Within r2SCAN meta-GGA, PtAl<sub>2</sub> [No. 225] (fluorite structure, P = 8 GPa, (001)[110] shear, remaining stress components relaxed, shear stress and strain measured from the hydrostatically compressed reference) (remark: past the first instability in r2SCAN) is found to have a true shear stress (at 30.5% shear strain) of 8.86 GPa, a true shear stress (at 31.5% shear strain) of 9.13 GPa and a true shear stress (at 32.4% shear strain) of 8.88 GPa.